First-principles data

[GGA-PBEsol] Au1 In2 Zr1 (P4/mmm): DOS within ~0.2 eV of EF = 0.407 states/eV per atom, average Fermi velocity = 5.845 10⁵ m/s, G_VRH = 49.62 GPa, polycrystalline Young's modulus (Hill) = 129.7 GPa, elastic stiffness constant C11 = 163.4 GPa, elastic stiffness constant C12 = 90.02 GPa
[GGA-PBEsol] Ga3 Ir1 Sr1 (I4mm): DOS within ~0.2 eV of EF = 0.498 states/eV per atom, G_VRH = 29.08 GPa, polycrystalline Young's modulus (Hill) = 77.39 GPa, elastic stiffness constant C11 = 111.4 GPa, elastic stiffness constant C12 = 38.55 GPa, elastic stiffness constant C13 = 68.12 GPa
[r²SCAN] Au1 Zr3 (Pm-3n), constrained to the Ti3Au lattice: DOS within ~0.2 eV of EF = 0.774 states/eV per atom
[HSE12] Mo2Co3Pt (P-6m2): DOS within ~0.2 eV of EF = 0.492 states/eV per atom, DOS spin polarization near EF = -18.73 %, maximum local spin moment = 2.377 μ_B
[DFT-LDA] full-Heusler FeCo2Ge, uniaxial strain ε = -1.2% along [110]: DOS within ~0.2 eV of EF = 1.088 states/eV per atom, average Fermi velocity = 2.476 10⁵ m/s, DOS spin polarization near EF = -52.90 %, maximum local spin moment = 2.519 μ_B, strain energy per atom = -3.995 meV atom⁻¹, uniaxial stress (tension positive) = 6.541 GPa
[HSE03] In3Sb2 (P-3m1): DOS within ~0.2 eV of EF = 0.307 states/eV per atom
[SCAN] TiN (Pm-3m): DOS within ~0.2 eV of EF = 0.824 states/eV per atom
[DFT-LDA] Ni3SnN (Pm-3m), -3% biaxial strain in the (111) plane: DOS within ~0.2 eV of EF = 0.703 states/eV per atom
[r²SCAN] Co2 Cu1 Ta2 V1 (C2/m): DOS within ~0.2 eV of EF = 1.048 states/eV per atom
[GGA-PBEsol] Cr2 Mn1 (Cmcm), -0.8% biaxial strain parallel to (010): DOS within ~0.2 eV of EF = 1.218 states/eV per atom, strain energy per atom = 2.122 meV atom⁻¹, avg. in-plane stress (+ = tension) = -3.910 GPa
[r²SCAN] Ge1 Ir1 La1 (P4/nmm): DOS within ~0.2 eV of EF = 0.610 states/eV per atom
[GGA-PBEsol] Ag3 Al1 (Pmm2) (remark: doubtful: the k-mesh, or the interpolation on it, may be too coarse): DOS within ~0.2 eV of EF = 0.311 states/eV per atom